Calculated properties

A surface Hf atom (bonded to 5 O and N, and to F of the adsorbate; 1.2 Å below the adsorbate-free surface's top heavy atom) beside intact adsorbed MoF6 on aminated monoclinic HfO2(001), with 3.8 bridging NH2 and 3.8 bridging OH per nm² (coverage 0.95 per nm²) was studied in HSE06 ΔSCF on r²SCAN+rVV10 geometries (remark: its lab check passed, but had no case like this; the surface is metastable, as it has a lower form; its calibration, in a metal, may not carry over; at best metastable, as a reacted form is lower; less sure for a transition metal in a compound), where its Hf 4f7/2 core ionization energy (relative to the vacuum level of the surface with no adsorbate, calibrated using one experimental peak) equals 20.66 eV. Within LC-ωPBE-D3(BJ)/SMD//B3LYP-D4 with no outer waters, the aqueous conversion of [As(C3H2O4)(OH)2]⁻ (seesaw, singlet, ligand bound by 2 carboxyl O) to [AsO(C3H2O4)]⁻ (trigonal pyramidal, singlet, ligand bound by 2 carboxyl O) (balanced by liquid water; ligand, in any protonation state: malonate) (remark: not checked against measurements) is found to have a standard Gibbs energy change at 25 °C of 11.1 kJ/mol.